First-principles data

According to r2SCAN meta-GGA, FeCo₂Ni (space group I-4m2) (biaxially strained by +0.8% in the (001) plane) has a V/N of 11.0 Å³ per atom.
According to SevenNet-l3i5 (machine-learned potential), Ti₄Co₂AgIn₄ (space group P2/m) (biaxially strained by +1.2% in the (001) plane) has a strain energy Es of 1.958 meV/atom and an average in-plane stress (tensile positive) of 1.436 GPa.
According to EAM (force field), ZrTa₄ (space group Fmmm) has a G_VRH of 61.22 GPa, a VRH Young's modulus of 164.3 GPa, a Poisson's ratio (Hill) of 0.342, an aggregate compressional wave velocity VP of 4.215 km/s, a shear sound speed (polycrystalline) of 2.066 km/s and an elastic-constant Debye temperature TD of 259.5 K.
At the r2SCAN meta-GGA level, Mn₂Al₂Si (space group P-3m1) shows a computed Eg of 0.00 eV.
According to DFT-LDA, Al6O (space group R-3m) has a V/N of 20.7 Å³ per atom.
According to SevenNet-0+D3(BJ) (machine-learned potential), Mg₂Zn₂SeTe₃ (space group P3m1) (remark: without LO-TO splitting) has a top zone-centre optical mode of 283 cm-1.
According to OFR2, RuAgCu2 (space group P2/m) (+2.4% biaxial strain in the (001) plane) has a V/N of 13.8 Å³ per atom.
At the revPBE0 level, LiH₂I (space group P2₁/m) (biaxially strained by +0.75% in the (001) plane) shows a computed Eg of 6.66 eV.
At the r2SCAN meta-GGA level, Hf₃Ge₂ (space group P4/mbm) shows an average DOS within approximately ±0.2 eV of the Fermi level of 0.611 states/eV per atom.
At the SevenNet-l3i5 (machine-learned potential) level, Co₃Sn₄ (space group R-3m) shows a lowest ω_opt(Γ) (< 0 if imaginary) of -34.61 cm-1.
According to r2SCAN meta-GGA, RuRhNiCo (space group Cmm2) (remark: doubtful) has an E_form of 0.25 eV atom⁻¹.
According to r2SCAN meta-GGA, Ge₃O₄ (space group Pbam) (+1.12% shear, axes [100] and [010]) has an average nearest-neighbor distance of 1.928 Å, a minimum first-shell coordination distance d_min of O of 1.903 Å and a longest O bond length in the first coordination shell of 2.009 Å.
At the SevenNet-0 (machine-learned potential) level, MnNi5Zn6 (space group Immm) shows a lowest ω_opt(Γ) (< 0 if imaginary) of 74.28 cm-1.
According to SevenNet-l3i5 (machine-learned potential), Nb₂Ag (space group P4/nmm) has a lowest ω_opt(Γ) (< 0 if imaginary) of 80.77 cm-1.
At the r2SCAN meta-GGA level, scandium(III) sulfide (space group Fddd) shows a V/N of 21.4 Å³ per atom.
According to PET-OMat-S (machine-learned potential), LaLuSi2 (space group Amm2) (remark: without LO-TO splitting) has a top zone-centre optical mode of 317 cm-1.
According to GGA-PBEsol, MnPtCoSn (space group F-43m) has an average DOS within approximately ±0.2 eV of the Fermi level of 0.844 states/eV per atom, a mean Fermi velocity ⟨vF⟩ of 3.102 10⁵ m/s, a spin polarization near the Fermi level of -54.19 % and a largest atomic spin magnetic moment of 3.615 Bohr magnetons.
According to GGA-PBEsol, cesium tellurate (space group I4/mmm) has an elastic-constant Debye temperature TD of 280.7 K.
At the HSE06 hybrid DFT level, MnNiS2 (space group R-3m) shows a magnetic moment per atom of 0.73 μ_B/atom.
At the r2SCAN meta-GGA level, IrNiCu₂ (space group C2/m) (biaxially strained by +1% in the (100) plane) shows an a-axis lattice constant of 8.543 Å, a b lattice parameter of 2.592 Å, a c-axis lattice parameter of 4.479 Å, a ρ of 12.90 g/cm³, an average nearest-neighbor distance of 2.550 Å and a minimum first-shell coordination distance d_min of Ni of 2.541 Å.
At the r2SCAN meta-GGA level, MnCoAl₂ (space group P4/mmm) (fixed MnCoZn₂ cell) shows an average DOS within approximately ±0.2 eV of the Fermi level of 0.639 states/eV per atom, a mean Fermi velocity ⟨vF⟩ of 4.220 10⁵ m/s, a spin polarization near the Fermi level of -53.38 % and a largest atomic spin magnetic moment of 3.212 Bohr magnetons.
At the PET-OMAD-S (machine-learned potential) level, Y5SiS4 (space group I4/m) shows a bulk modulus B of 89 GPa.
According to r2SCAN meta-GGA, gallium(III) sulfide (space group Cm) (remark: doubtful) has a harmonic mean of the directional hole effective masses of 1.114 m₀.
According to SevenNet-l3i5 (machine-learned potential), Zn₂In₃MnS₈ (space group R-3m) has a G_VRH of 22.20 GPa, a VRH Young's modulus of 60.01 GPa, an elastic tensor component C11 of 108.0 GPa, an elastic tensor component C12 of 51.25 GPa, an elastic tensor component C13 of 44.60 GPa and an elastic tensor component C33 of 108.9 GPa.
At the N12 level, silicon diselenide (space group Ibam) shows a computed minimum direct band gap of 2.304 eV.
According to GGA-PBEsol, CsMnC₃N₃ (space group Fm-3m) (-2.25% strain along [111], no Poisson relaxation) has an average nearest-neighbor distance of 1.559 Å, a minimum first-shell coordination distance d_min of N of 1.184 Å and a longest N bond length in the first coordination shell of 1.184 Å.
According to r2SCAN meta-GGA, Hf5Te4 (space group I4/m) has an a-axis lattice constant of 10.70 Å, a c-axis lattice parameter of 3.788 Å, a ρ of 10.74 g/cm³, an average nearest-neighbor distance of 2.923 Å, a minimum first-shell coordination distance d_min of Te of 2.902 Å and a longest Te bond length in the first coordination shell of 3.089 Å.
According to r2SCAN meta-GGA, TaTcIrAl (space group P-43m) has a computed Eg of 0.00 eV.
According to GLLB-SC, C₁₄H₁₄N₄O₆ (space group P-1) (pressurized to 4.5 GPa) has an electron effective mass m* of 2.87 m₀.
According to GGA-PBEsol, TiRu2Si (space group Fm-3m) has an average DOS within approximately ±0.2 eV of the Fermi level of 0.035 states/eV per atom.
According to r2SCAN meta-GGA, CaLaGdCu6 (space group P63/mmc) has an E_form of -0.15 eV atom⁻¹.
At the PBEsol+D3(BJ) level, AlAsSiS (space group P3m1) shows an E_form of -0.46 eV atom⁻¹.